Calculated properties

YSc3O6 (space group Pmn21) / hybrid DFT (HSE06) / mixing enthalpy with respect to Pnma Sc2O3 and Pnma Y2O3 56.36 meV/atom